{"compound": "Pd3RuPt2Si3", "space_group": "Amm2, no. 38", "method": "MACE-MPA-0 (machine-learned potential)", "remark": "doubtful: the cell and its end members may not have kept one structure", "enthalpy of mixing ΔH_mix from the P-62m end members PdRuSi and PdPtSi [meV atom⁻¹]": -11.23}